r2SCAN predicts that InAl5P2As4 (P3m1) has a cell length a of 4.012 Å and a lattice parameter c of 19.71 Å. BEEF-vdW predicts that Sb$_{4}$Te$_{3}$ (R$\bar{3}$m, No. 166) has a theoretical HOMO-LUMO gap of 0.000 eV. PBEsol gives In$_{\mathrm{Sc}}$ in ScSnTe (P4/nmm, No. 129) (1 in every 8 substituted) a substitution energy E$_{sub}$ of 2.99 eV. LDA gives HfSbTe$_{4}$ (C2/m, No. 12) an electronic DOS in a window of about ±0.2 eV centered on the Fermi energy of 0.459 states/eV per atom. r2SCAN predicts that neutral V$_{\mathrm{Hf}}$ in HfAuAl (P$\bar{6}$m2, No. 187) (36-atom supercell) (remark: doubtful) has an electronic DOS in a window of about ±0.4 eV centered on the Fermi energy of 0.504 states/eV per atom. HSE12s+SOC gives a (110) slab of Sr$_{2}$AuBi (roughly 8 Å in thickness, outermost Bi sites occupied by Sb) (remark: doubtful: so small a gap may close between the k-points) a theoretical band gap E$_{g}$ of 0.10 eV. BEEF-vdW predicts that neutral C$_{\mathrm{i}}$ in TiCuAl$_{6}$ (Cmmm, No. 65) (32 atoms per supercell, pure elements as reference) (remark: doubtful: it includes the strain energy of another functional's geometry) has an energy of formation of 1.95 eV. PBEsol predicts that LaFeCoAsN (Cmc2$_{1}$, No. 36) has a magnetic moment per atom of 0.15 μB per atom. PBEsol+DMFT gives RhPt4Al5 (P4/m) a long-time d-shell moment in the paramagnet (maximum over sites) of 0.062 μB, a largest equal-time local magnetic moment of any d shell of 1.109 μB and a quasiparticle mass renormalization of 1.026. r2SCAN+SOC predicts that PtPd8Sn2 (Immm) (remark: doubtful: it includes the strain energy of another functional's geometry) has a formation enthalpy of -0.34 eV per atom. WC predicts that a MgIn$_{8}$(001) slab (I4/mmm, No. 139) (film 9.8 angstroms in thickness) has a WF of 3.94 eV. optPBE-vdW predicts that a Hf$_{2}$RuSi$_{2}$(010) slab (C2/m, No. 12) (film 8.0 angstroms in thickness) has a WF of 4.53 eV. PBEsol gives Mn$_{2}$Fe (C2/m, No. 12) (remark: without LO-TO splitting) an ω$_{max}$(Γ) of 328 cm⁻¹. LDA predicts that Li$_{10}$Ga$_{2}$SeS$_{7}$ (Pm, No. 6) (far configuration) (remark: doubtful: it includes the strain energy of another functional's geometry) has an energy of the pair relative to the two isolated defects of -0.007 eV. AM05 gives the (100) surface of InAl4P5 (I-4) (8.8 Å film) (remark: doubtful: it includes the strain energy of another functional's geometry) a surface formation energy of 1.54 J m⁻². r2SCAN gives Cu$_{4}$ZrS$_{4}$ (I$\bar{4}$2m, No. 121) (remark: doubtful) a reciprocal of the direction-averaged inverse hole effective mass of 1.560 m_e. PET-MAD-S 1.6+D3(BJ) (machine-learned potential) predicts that Ag$_{2}$Al$_{2}$TeSe$_{3}$ (C2, No. 5) has a bulk modulus K of 54 GPa. r2SCAN predicts that Nb$_{\mathrm{Ta}}$ in Sr$_{3}$Ta$_{2}$O$_{7}$ (I4/mmm, No. 139) (1 in every 4 substituted) has a substitution energy E$_{sub}$ of 0.03 eV. LDA gives FeCo$_{7}$Pd$_{4}$ (P3m1, No. 156) an electronic DOS in a window of about ±0.4 eV centered on the Fermi energy of 1.216 states/eV per atom, a spin polarization near the Fermi level of -41.57 % and a highest spin moment of any atom of 2.377 μB. PBEsol predicts that the (010) surface of Ag2PdF4 (P21/c) (13.1 Å film) has an electron affinity of 4.84 eV. HSE06 predicts that BaCaCdAsBi (Cmc2$_{1}$, No. 36) has a cell length a of 4.619 Å, a unit-cell edge length b of 18.80 Å, a lattice parameter c of 7.324 Å, a D$_{calc}$ of 5.992 g/cm3, a mean nearest-neighbour distance of 3.014 Å and an As–neighbour distance averaged over the 8 closest atoms of 3.135 Å. PBEsol predicts that Mn2Au4Pd3 (C2/m) (remark: not the ground state) has a theoretical band gap E$_{g}$ of 0.00 eV. HSE06 predicts that a (100) film of MnCoSn4 (about 10 Å thick, with In for the outermost Sn) has a magnetic moment per atom of 0.91 μB per atom. HSE06 predicts that a calcium ruthenium trioxide(11$\bar{2}$0) slab (R$\bar{3}$c, No. 167) (film 8.2 angstroms in thickness) (remark: doubtful: it includes the strain energy of another functional's geometry) has a surface formation energy of 1.05 J m⁻².